substitutional Re on the Mo site with an adjacent H adatom in freestanding single-layer 2H-MoSe₂
functional: r2SCAN+rVV10
most stable charge with Fermi level in mid gap: 0.00 e

O on an outer site of S in free-standing monolayer TiS3
functional: r2SCAN+rVV10
most stable charge with Fermi level in mid gap: 0.00 e

rhenium atom replacing tungsten next to a missing selenium atom in a free-standing 2H-WSe₂ monolayer
functional: HSE
most stable charge with Fermi level in mid gap: 0.00 e
highest stable charge: 1 e
lowest stable charge: -1 e

single-atom H adsorbate on free-standing penta-PdS₂ monolayer
functional: HSE
most stable charge with Fermi level in mid gap: 0.00 e
highest stable charge: 1 e
lowest stable charge: -1 e

O adatom on freestanding 1L-MoS₂ (2H, biaxial strain ε = +4%)
functional: dielectric-dependent range-separated hybrid r2SCAN
most stable charge with Fermi level in mid gap: 0.00 e
only stable charge: 0.00 e

Ti substituting for Pt in free-standing monolayer 1T-PtSe₂
functional: HSE
most stable charge with Fermi level in mid gap: 0.00 e
highest stable charge: 0.00 e
lowest stable charge: -1 e

hafnium atom replacing tungsten next to a missing sulfur atom in a free-standing 2H-WS₂ monolayer
functional: HSE
most stable charge with Fermi level in mid gap: -1 e
highest stable charge: 0.00 e
lowest stable charge: -2 e

vacancy of B in free-standing monolayer h-BN
functional: r2SCAN+rVV10
most stable charge with Fermi level in mid gap: -1 e

an adatom of Ru on free-standing monolayer 2H-MoTe2
functional: rev-vdW-DF2
most stable charge with Fermi level in mid gap: 0.00 e

freestanding β-phase ZrNCl monolayer with one N atom replaced by Cl
functional: dielectric-dependent range-separated hybrid r2SCAN
most stable charge with Fermi level in mid gap: 2 e
highest stable charge: 2 e
lowest stable charge: 0.00 e

In-substitutional P in freestanding ML InSe
functional: rev-vdW-DF2
most stable charge with Fermi level in mid gap: 0.00 e

Zr adsorbed on free-standing monolayer 1T-ZrS₂
functional: rev-vdW-DF2
remark: a further charge may be stable
most stable charge with Fermi level in mid gap: 1 e

N_P point defect in unsupported 1L black phosphorus
functional: dielectric-dependent range-separated hybrid r2SCAN
most stable charge with Fermi level in mid gap: 0.00 e
only stable charge: 0.00 e

H substituting for Se in free-standing monolayer 1T-HfSe₂
functional: r2SCAN+rVV10
most stable charge with Fermi level in mid gap: 1 e

an adatom of Sb on free-standing monolayer PdSe2 (pentagonal)
functional: r2SCAN+rVV10
most stable charge with Fermi level in mid gap: 0.00 e

single-atom Se adsorbate on free-standing puckered SnSe monolayer
functional: r2SCAN+rVV10
most stable charge with Fermi level in mid gap: 0.00 e